First-principles data

HSE06 ΔSCF on r2SCAN+rVV10 geometries gives a surface Zn atom (bonded to 4 O, and to F of the adsorbate; 1.3 Å below the adsorbate-free surface's top heavy atom) beside reacted F2 (split into F (on Ga and Zn) and F (on Ga)) on InGaZnO₄ (amorphous, 6.9 surface OH per nm²) (adsorption density 0.86 nm⁻²) (remark: its lab check passed, but had no case like this; one small patch, and a learned potential made the glass; the surface is metastable, as it has a lower form; its calibration, in a metal, may not carry over; other products may be lower) a Zn 2p3/2 core-electron binding energy (CEBE) from the adsorbate-free substrate's vacuum level on a scale anchored to one measured line of 1026.33 eV.